DFT results

Q: What does GGA-PBEsol give for Sr2Y2O5 (C2/m) (remark: doubtful)?
A: The harmonic mean of the directional hole effective masses is 1.294 m_0.

Task: estimate the r²SCAN result for Ga2AlBSb4 (P3m1) ((0001)-plane biaxial strain: +2%) (remark: without LO-TO splitting).
Answer: highest-frequency Γ mode without LO–TO splitting 520 cm-1